First-principles data

Compound, Space group, Theory, Result
NdSbO4, P21/c, r2SCAN, mean Bader basin volume (Nd) 16.3 Å³; mean Bader basin volume (Sb) 9.1 Å³; mean Bader basin volume (O) 13.6 Å³
BaZnMoF7, P21/c, r2SCAN+U, bulk modulus 59 GPa